formula & symmetry & case & theory & remark & result \\
\hline
HCOOH(ads) → COOH(ads) + H(ads) on acetylacetonate-covered Ru(0001) (2.5 ligands/nm²) & - & 1.59 nm² cell, acac: acetylacetonate & harmonic transition-state theory on optB88-vdW//rev-vdW-DF2 & the same calculation in rev-vdW-DF2 missed its lab check on clean surfaces' barriers; any barrier to entering the layer is left out; the saddle is mainly another motion than the bond's breaking & log10(reaction probability per collision from the gas) at 300 °C, site blocking by the layer ignored -0.5 \\
polar orthorhombic (Pca21) Hf0.5Zr0.5O2 with Y on 12.5% of the cation sites and compensating vacancies on 3.12% of the O sites & - & (111) epitaxial film, biaxial strain of 0%, alloy modelled by one Hf14Zr14Y4O62 SQS, spatially uniform switching by oxygen transit through the metal planes, via Pbcm & PBEsol & not checked against measurements & ferroelectric switching barrier 167.5 meV per formula unit; energy difference between the reversed and initial states at fixed dopant positions 19.9 meV per formula unit; ½ΔP on switching, c-axis component 70.6 μC/cm² \\
CH2OH(ads) on CO-precovered Ir(111) with a CO areal density of 7.8 × 10^14 cm⁻² & - & 1.03 nm² surface supercell & rev-vdW-DF2 & the layer rearranges into a higher form than its reference, and a lower one may exist & nearest-neighbour C_ads–Ir_surf distance 2.10 Å; nearest-neighbour O_ads–Ir_surf distance 2.25 Å; longest C-H bond length in the adsorbate 1.10 Å; internal C-O bond length of the adsorbate 1.48 Å; internal O-H bond length of the adsorbate 0.98 Å \\
hydroxylated anatase TiO2(001), with 4.7 terminal OH per nm² & - & surface Ti atom (bonded to 6 O; 1.5 Å below the adsorbate-free surface's top heavy atom) beside intact adsorbed SiF4, coverage 0.78 per nm² & HSE06 ΔSCF on r2SCAN+rVV10 geometries & its lab check passed, but had no case like this; the real surface's full reconstruction is left out; its calibration, in a metal, may not carry over; less sure for a transition metal in a compound & Ti 2p3/2 core ionization energy (relative to the vacuum level of the surface with no adsorbate, calibrated using one experimental peak) 463.72 eV \\
a-In-Zn-O (cation ratio In:Zn = 1:3) & - & In atom (bonded to 6 O; 3.89 Å from the defect) at an O vacancy holding one H (charge -1; as H on metal; the missing O was bonded to 1 In and 3 Zn; nearest metals Zn at 1.3 Å, In at 2.0 Å, Zn at 2.1 Å, Zn at 2.3 Å and Zn at 3.1 Å) & r2SCAN & such values missed their lab check, which had only other elements; a learned potential made the glass; it may ionize in a larger cell; metals trap two of the electrons, and in HSE06 such forms are almost never as stable as charge +1 & ¹¹⁵In nuclear quadrupole coupling constant (C_Q) -208 MHz; EFG asymmetry parameter η 0.44 \\
CH3 adsorbed on Al/Co-terminated CoAl(110) precovered with 6.6 Al(CH3) per nm² & - & 0.91 nm² cell & rev-vdW-DF2 & the layer rearranges into a higher form than its reference, and a lower one may exist & nearest-neighbour C_ads–Co_surf distance 2.05 Å; longest C-H bond length in the adsorbate 1.11 Å \\
Mn substituting for Si at the (113) twin boundary in C54 TiSi2 & - & substituting for Si 1.4 Å from the boundary plane, one solute atom per 0.72 nm², with a the shortest axis and c the longest & r2SCAN & not checked against measurements & segregation energy E_seg (zero: solute substituting in bulk TiSi2, negative: bound) -0.66 eV \\
acetylacetone (enol) adsorbed on bare β-Si3N4(10-10) & - & coverage 0.76 per nm², reacted: split into C5H7O2 (on Si) and H (on N), 1 O-H bond opened & ωB97M-V//r2SCAN+rVV10 & not checked against measurements; other products may be lower & reactive adsorption energy from the gas (negative if exothermic) -6.09 eV \\
amorphous InGaZnO4 (cooled at 270 K/ps) & - & O atom (neighbours Ga at 1.87 Å (which has 4 O), Zn at 2.01 Å (4 O), Zn at 2.08 Å (4 O), In at 2.30 Å (6 O)), defect-free, quenched sample 5, 1 eV broadening, energy scale calibrated to ZnO's measured peak & r2SCAN with half a core hole & not checked against measurements; a learned potential made the glass & maximum cross section σ_max of the sole O K-edge absorption peak 1.82 Mb \\
reaction Co(Me-amd)2* → Co(CH3NC(CH3)NCH2)(Me-amd)* + H* on Co/Si-terminated CoSi(100) precovered with 5.1 CH3 per nm² & - & 1.56 nm² cell, Me-amd: N,N'-dimethylacetamidinate & rev-vdW-DF2 & - & stretched C-H bond length in the TS geometry (bond breaking) 1.74 Å; ν‡ (magnitude of the imaginary frequency, fixed slab) 616 1/cm; net adsorbate charge at the transition state from Bader analysis -1.01 e; change in forward activation energy on including zero-point energy -0.19 eV \\
bond-switch-generated a-SiO2 of normal density & - & one Xe atom, at one cell's bottleneck, in a ring of 7 Si and 7 O atoms, centred 2.25 Å from the nearest atom of the undisturbed glass, closest contact Xe to O 2.77 Å & r2SCAN+rVV10 & the glass is a bond-switching model & site-to-site jump distance across the barrier 4.7 Å; maximum net displacement of a glass atom in the jump over the barrier 0.6 Å; migration energy Em for that individual jump from its shallower side, computed with coarser settings 0.98 eV; ΔE‡ for that one hop from the deeper to the shallower site (coarser settings) 1.29 eV \\
isolated Zr adatom at the B-type step (triangular microfacet) on Hf(0001) & - & - & transition-state theory on PBEsol & the same calculation in r2SCAN+rVV10 missed its lab check on barriers; the prefactor is assumed, and may be tenfold off; only a scale, as the barrier is under 3 kT & per-path rate constant for interlayer exchange down the step at 250 °C 9.8e+10 s⁻¹; per-path rate constant for interlayer exchange down the step at 400 °C 1.8e+11 s⁻¹ \\
the aqueous cleavage of the Si-Si bond of SiH2(OH)-SiH3 (a cluster model of silicon) by F⁻ with NH4⁺ & - & 3 further explicit waters, etchant at 1 mol/L, its parts already together, associative path & r2SCAN-D4/SMD//B3LYP-D4 & this method missed its lab check & relative Gibbs energy of the pre-reactive complex (25 °C, separated reactants as zero) 14.0 kJ/mol; ΔG of TS1 for Si-F bond formation at 25 °C with respect to the separate reactants 40.3 kJ/mol; G_rel of the 1st intermediate (adduct, T = 25 °C, referenced to separated reactants) 30.9 kJ/mol; free energy of the Si–Si cleavage transition state TS2 at 25 °C relative to the reactants at infinite separation 57.0 kJ/mol; ΔG(IM2) relative to isolated reactants (bond cleaved, new group on central atom, T = 25 °C) 40.0 kJ/mol; G_rel of the product complex (25 °C, reference: infinitely separated reactants) -80.2 kJ/mol \\
iridium(IV) oxide & P42/mnm & indium dopant on an iridium site (In_Ir) & RPBE on r2SCAN geometries & not checked against measurements & dissolution energy of In with elemental bulk In and Ir as reference states -1.42 eV \\
OH adsorbed on TiN(111), with a full layer of F in the places of the next N & - & coverage 1.08 per nm², intact & vdW-DF2 & an idealized termination; at best metastable, as a reacted form is lower in r2SCAN+rVV10; a bond of the surface opens & shortest interfacial O-Ti bond, adsorbate O to substrate Ti 2.15 Å \\
gaseous In(hmds) & - & name: (bis(trimethylsilyl)amido)indium & binary-encounter-Bethe (BEB) theory on G0W0 levels//ωB97X-D3(BJ) & not checked against measurements & total electron impact ionisation cross-section at 10 eV 0.607 Å²; total electron impact ionisation cross-section at 12 eV 2.01 Å²; total electron impact ionisation cross-section at 15 eV 5.75 Å²; total electron impact ionisation cross-section at 20 eV 13.7 Å²; total electron impact ionisation cross-section at 30 eV 24.2 Å²; total electron impact ionisation cross-section at 50 eV 32.2 Å² \\
V_Al near the Al0.5Ga0.5N/GaN(0001) interface, with the Al0.5Ga0.5N pseudomorphic & - & depth 1.6 Å in Al0.5Ga0.5N from interface 1, GaN Ga-face (0001) contacting Al0.5Ga0.5N, bonded to 4 N & HSE06 & one site in one model; a broken-symmetry spin state; this method missed its lab check & Hubbard U of the defect level, U_eff, with q = 0 as the middle charge state 0.68 eV \\
hydroxylated α-Al2O3(1-102), with 4.1 terminal OH and 4.1 bridging OH per nm² & - & band of the bend of OH bonded to three Al (the higher in wavenumber of 2 such; 3 modes per cell) at the reacting site before the step O-H* + SiMe3(NMe2) → O-SiMe3* + HNMe2, 1.2 nm² cell & r2SCAN+rVV10 & such values missed their lab check in r2SCAN+rVV10 & lowest harmonic frequency in the band 1225 1/cm; harmonic wavenumber of the highest mode in the band 1251 1/cm \\
amorphous Ga-Zn oxide (Ga:Zn = 1:2) & - & O atom (bonded to 1 Ga and 3 Zn; 2.82 Å from the defect) (the lower in shift of 2 such) at an O vacancy (charge 0; the missing O was bonded to 4 Zn; nearest metals Zn at 1.5 Å, Zn at 1.6 Å, Zn at 1.9 Å, Zn at 2.2 Å and Zn at 3.1 Å) & r2SCAN & not checked against measurements; a learned potential made the glass; with the core hole its sign may differ & initial-state O 1s core-level shift (CLS) from the mean O binding energy in the defect-free film 0.06 eV; defect-induced initial-state shift in the O 1s binding energy of the same atom 0.08 eV \\
gas-phase dissociative ionization e⁻ + Ru(NMe2) → Ru + NMe2⁺ (rearranged) + 2 e⁻ & - & - & ωB97M-V//ωB97X-D3(BJ) & not checked against measurements; an atom's spin-orbit lowering may be too small & thermodynamic threshold (T = 0 K) 8.09 eV \\
adsorbate-free Al (111) facet & - & O atom (in CO; bonded to C; O-C 1.14 Å) of the adsorbed product of the step Co(C5H5)(CO)* → Co(C5H5)* + CO* (earlier: CoCp(CO)2 dissociates at its bond to CO), adsorbed at a surface density of 0.91 × 10¹⁴ per cm² & r2SCAN ΔSCF on r2SCAN+rVV10 geometries & not checked against measurements; the product may have lower forms & EB(O 1s) plus adsorbate-free surface work function, minus EB of O bonded to C in gaseous CoCp(CO)2 -2.26 eV; initial-state part of the O 1s shift (relative to O bonded to C in gaseous CoCp(CO)2, after adding the adsorbate-free surface's work function) 1.00 eV; final-state (screening) part of the O 1s shift (relative to O bonded to C in gaseous CoCp(CO)2, after adding the adsorbate-free surface's work function) -3.26 eV \\
a-In-Zn-O (cation ratio In:Zn = 1:5) & - & Zn atom (bonded to 4 O; 3.25 Å from the defect) at an O vacancy (charge +2; the missing O was bonded to 4 Zn; nearest metals Zn at 1.7 Å, Zn at 2.4 Å, Zn at 2.7 Å, Zn at 2.9 Å and In at 3.1 Å) & r2SCAN & not checked against measurements; a learned potential made the glass; includes a lasting rearrangement of the glass; without the cell's charged background, about 0.2 eV higher per unit of positive charge; with the core hole its sign may differ & initial-state Zn 1s core-level shift (CLS) from the mean Zn binding energy in the defect-free film 0.05 eV; defect-induced initial-state shift in the Zn 1s binding energy of the same atom -0.18 eV \\
Zn impurity at the Σ7 (321)[-111] symmetric tilt grain boundary of face-centered cubic Rh & - & solute on the Rh site 2.4 Å away from the interface plane, boundary area of 0.81 nm² per solute atom & r2SCAN & this method missed its lab check & segregation energy from substitutional solution in bulk rhodium (negative when the solute is bound) -0.05 eV \\
an extra Ru atom in amorphous GeO2 & - & charge +3, mean over cells' lowest sites & r2SCAN & a learned potential made the glass & Ru Bader charge 1.59 e; total spin moment M_tot 2 Bohr magnetons \\
gaseous SiH3(hmds) & - & name: (bis(trimethylsilyl)amino)silane & G0W0@ωB97X-D3(BJ)//ωB97X-D3(BJ) & - & BE of occupied level 13 (levels counted from the highest, degeneracies grouped) 16.6 eV; BE of occupied level 14 (levels counted from the highest, degeneracies grouped) 17.8 eV \\
monoclinic ZrO2 & P21/c & Sc on Zr's site, net spin 2 μB at charge +1 and 1 μB at charge 0, in a metastable form at charge 0 & DD-r2SCAN & the same atoms are lower as another defect; from an extrapolated curve; such values missed their lab check & reorganisation energy λ for q = +1, starting at the q = 0 equilibrium geometry 1.14 eV; S (q = +1, from the q = 0 geometry) 30 \\
columbium & Im-3m & substitutional Sc on the Nb site at the 1/2⟨111⟩ screw dislocation, slip vector 1/2⟨111⟩, line sense along ⟨111⟩, one defect per 8.5 Å of dislocation length & PBEsol & - & nearest-neighbor distance of Sc in the bulk 2.89 Å; Löwdin charge of Sc in the bulk 0.32 e \\
amorphous In-Ga-Zn-O (In:Ga:Zn = 1:2:1) & - & O atom (bonded to 1 In, 1 Ga and 1 Zn; 3.16 Å from the defect) at interstitial H (charge -1; as H on metal; nearest metals Zn at 1.6 Å, Zn at 1.8 Å, Zn at 2.9 Å, In at 3.3 Å and Ga at 3.5 Å) & r2SCAN & not checked against measurements; a learned potential made the glass; usually not the lowest form at this charge; includes a lasting rearrangement of the glass; without the cell's charged background, about 0.2 eV higher per unit of positive charge; with the core hole its sign may differ & initial-state O 1s core-level shift (CLS) from the mean O binding energy in the defect-free film -0.57 eV; defect-induced initial-state shift in the O 1s binding energy of the same atom 0.05 eV \\
H interstitial defect in the vicinity of the orthorhombic HfO2(100)/a-SiO2 interface & - & 4.0 Å from interface 2 on the orthorhombic HfO2 side, q = +1: bonded to 1 O, q = -2: bonded to 3 Hf & TASK & one site in one model; the same calculation in HSE06 missed its lab check & (+1/-1) charge transition level above the VBM of orthorhombic HfO2 3.30 eV \\
Cr interstitial in hydrogenated amorphous silicon nitride (a-SiN:H, 20 at.% H) & - & total charge 0, sample mean over the set of cells & PBEsol on r2SCAN geometries & not checked against measurements; the glass is a bond-switching model; a lower path may be missing; the guest binds to a flaw of the glass in some cells & activation barrier for moving 10 Å from the ground-state site 2.51 eV \\
V2AlC & P63/mmc & Mg migration by the vacancy mechanism, on Al's site, paired with a vacancy of Al & RPBE on r2SCAN geometries & the same calculation in r2SCAN missed its lab check & activation energy for diffusion with a frozen-in vacancy concentration 0.84 eV \\
polar o-Hf0.5Zr0.5O2 co-doped on the cation sublattice with Ca (6.25%) and Ta (12.5%) & - & σ = 0, Hf13Zr13Ta4Ca2O64 SQS (one configuration), monodomain, direction 1 = longest axis, direction 3 = +P defined from the fluorite structure & r2SCAN+rVV10 & not checked against measurements & stiffness coefficient C11 365 GPa; stiffness coefficient C22 381 GPa; stiffness coefficient C33 364 GPa; stiffness coefficient C23 125 GPa; stiffness coefficient C13 107 GPa; stiffness coefficient C12 142 GPa \\